DFT results

BeHgSe₂ (I4̄2d) was studied in AMSET without the carriers' screening of phonons (r2SCAN's bands fitted to HSE06's, with spin-orbit coupling), where its AMSET-calculated electron mobility μe at 900 K equals 42 cm²/(V s), its n-type PF_max at 900 K calculated with AMSET equals 3.4 μW/(cm K²), its AMSET-predicted Seebeck coefficient α at 900 K for 10¹⁹ cm⁻³ electron doping equals -219 μV/K, its peak n-type ZT at 900 K with an assumed lattice thermal conductivity equals 0.25, its electron drift mobility along the second-best axis at T = 900 K from AMSET equals 46 cm²/(V s) and its polar optical phonon scattering rate of electrons in the pure crystal at 900 K equals 202.5 per ps.
Al₄Y₄O₁₁ (P1) was studied in AMSET without the carriers' screening of phonons (r2SCAN's bands fitted to HSE06's, with spin-orbit coupling), where its AMSET-calculated electron mobility μe at 900 K equals 1 cm²/(V s), its n-type PF_max at 900 K calculated with AMSET equals 1.5 μW/(cm K²), its AMSET-predicted Seebeck coefficient α at 900 K for 10¹⁹ cm⁻³ electron doping equals -513 μV/K, its peak n-type ZT at 900 K with an assumed lattice thermal conductivity equals 0.13, its electron drift mobility along the second-best axis at T = 900 K from AMSET equals 1 cm²/(V s) and its polar optical phonon scattering rate of electrons in the pure crystal at 900 K equals 823.7 per ps.
clinopyroxene MgGeO3 (C2/c) was studied in AMSET without the carriers' screening of phonons (r2SCAN's bands fitted to HSE06's, with spin-orbit coupling), where its AMSET-calculated electron mobility μe at 900 K equals 11 cm²/(V s), its n-type PF_max at 900 K calculated with AMSET equals 2.2 μW/(cm K²), its AMSET-predicted Seebeck coefficient α at 900 K for 10¹⁹ cm⁻³ electron doping equals -293 μV/K, its peak n-type ZT at 900 K with an assumed lattice thermal conductivity equals 0.17, its electron drift mobility along the second-best axis at T = 900 K from AMSET equals 10 cm²/(V s) and its polar optical phonon scattering rate of electrons in the pure crystal at 900 K equals 396.8 per ps.
SnMg₂SiP₄ (I4̄) was studied in AMSET without the carriers' screening of phonons (r2SCAN's bands fitted to HSE06's, with spin-orbit coupling), where its AMSET-calculated electron mobility μe at 900 K equals 30 cm²/(V s), its AMSET-predicted Seebeck coefficient α at 900 K for 10¹⁹ cm⁻³ electron doping equals -432 μV/K, its electron drift mobility along the second-best axis at T = 900 K from AMSET equals 29 cm²/(V s), its polar optical phonon scattering rate of electrons in the pure crystal at 900 K equals 92.6 per ps, its Fröhlich scattering fraction for electrons in the impurity-free crystal at 900 K equals 89 % and its n-type electrical conductivity from AMSET at a carrier density of 10¹⁹ cm⁻³ and T = 900 K equals 39 S/cm.
Zn5In2Te8 (I-4m2) was studied in AMSET without the carriers' screening of phonons (r2SCAN's bands fitted to HSE06's, with spin-orbit coupling), where its AMSET-calculated electron mobility μe at 900 K equals 68 cm²/(V s), its n-type PF_max at 900 K calculated with AMSET equals 11.3 μW/(cm K²), its AMSET-predicted Seebeck coefficient α at 900 K for 10¹⁹ cm⁻³ electron doping equals -287 μV/K, its peak n-type ZT at 900 K with an assumed lattice thermal conductivity equals 0.68, its electron drift mobility along the second-best axis at T = 900 K from AMSET equals 68 cm²/(V s) and its polar optical phonon scattering rate of electrons in the pure crystal at 900 K equals 109.8 per ps.
Hg₃MgS₄ (I4̄2m) (temperature: 900, bands: hse06, carriers: electrons, doping: 19) was studied in AMSET without the carriers' screening of phonons (r2SCAN's bands fitted to HSE06's, with spin-orbit coupling), where its AMSET-calculated electron mobility μe at 900 K equals 44 cm²/(V s), its electron drift mobility along the second-best axis at T = 900 K from AMSET equals 43 cm²/(V s), its Fröhlich scattering fraction for electrons in the impurity-free crystal at 900 K equals 96 %, its polar optical phonon scattering rate of electrons in the pure crystal at 900 K equals 216.6 per ps, its electron drift mobility μ computed using AMSET at a carrier density of 10¹⁹ cm⁻³ and 900 K equals 39 cm²/(V s) and its n-type electrical conductivity from AMSET at a carrier density of 10¹⁹ cm⁻³ and T = 900 K equals 63 S/cm.
Y₂Te₃ (Fddd) was studied in AMSET without the carriers' screening of phonons (r2SCAN's bands fitted to HSE06's, with spin-orbit coupling), where its AMSET-calculated electron mobility μe at 900 K equals 18 cm²/(V s), its n-type PF_max at 900 K calculated with AMSET equals 16.0 μW/(cm K²), its AMSET-predicted Seebeck coefficient α at 900 K for 10¹⁹ cm⁻³ electron doping equals -422 μV/K, its peak n-type ZT at 900 K with an assumed lattice thermal conductivity equals 0.88, its electron drift mobility along the second-best axis at T = 900 K from AMSET equals 18 cm²/(V s) and its polar optical phonon scattering rate of electrons in the pure crystal at 900 K equals 251.3 per ps.
Within AMSET without the carriers' screening of phonons (r2SCAN's bands fitted to HSE06's, with spin-orbit coupling), Sc₃YS₆ (P2₁/m) is found to have an AMSET-calculated electron mobility μe at 900 K of 6 cm²/(V s), an n-type PF_max at 900 K calculated with AMSET of 4.2 μW/(cm K²), an AMSET-predicted Seebeck coefficient α at 900 K for 10¹⁹ cm⁻³ electron doping of -398 μV/K, a peak n-type ZT at 900 K with an assumed lattice thermal conductivity of 0.31, an electron drift mobility along the second-best axis at T = 900 K from AMSET of 4 cm²/(V s) and a polar optical phonon scattering rate of electrons in the pure crystal at 900 K of 331.0 per ps.